Computed values

Sc₃ZrNi₂ intermetallic [P4/mmm, tetragonal]
functional: r2SCAN
average volume per atom: 18 A^3/atom

Sn2CdS3 [Cmmm], Amm2 order
functional: PBEsol
average volume per atom: 22 A^3/atom

Fe₆Co₂PtNi intermetallic [P4mm, tetragonal]
functional: EAM (force field)
remark: doubtful: it relaxed to a cell whose proportions differ from the given one's by over 8%
average volume per atom: 12 A^3/atom

Al5 As2 N2 Sb1 [Cm, monoclinic]
functional: PET-MAD-S 1.6 (machine-learned potential)
average volume per atom: 17 A^3/atom

TaCo [Cmcm]
functional: r2SCAN
average volume per atom: 14 A^3/atom

ordered Hf₀.₂₅Ti₀.₇₅Ge [Pmmm, orthorhombic]
functional: PBEsol
average volume per atom: 16 A^3/atom

Al4 As4 Ga1 Sb1 [Imm2, orthorhombic], +0.75% (001) biaxial strain
functional: HSE06
average volume per atom: 24 A^3/atom

Ag2InGaS4 [I-42m]
functional: HSE06
average volume per atom: 23 A^3/atom

B2 C2 La3 N2 [C2/m, monoclinic], -0.5% (100) biaxial strain
functional: r2SCAN
average volume per atom: 16 A^3/atom

MgSc2N [P63/mmc], +1.5% biaxial strain in the (0001) plane
functional: PBEsol
average volume per atom: 18 A^3/atom

W2Mo5 [I4/mmm]
functional: SevenNet-l3i5 (machine-learned potential)
average volume per atom: 16 A^3/atom

Cu9In2Ge [P4/mmm]
functional: MACE-MPA-0 (machine-learned potential)
average volume per atom: 14 A^3/atom

AgCu [R-3m], -0.75% uniaxial strain along [0001]
functional: vdW-DF-cx
average volume per atom: 14 A^3/atom

Zr8Zn4InGa3 [Immm], -3% biaxial strain in the (010) plane
functional: r2SCAN
average volume per atom: 18 A^3/atom

Pd₅Mg intermetallic [P6̄2m, hexagonal]
functional: r2SCAN
average volume per atom: 15 A^3/atom

CdHgSe2 [P4/mmm], at 1.5 GPa
functional: PBEsol
average volume per atom: 22 A^3/atom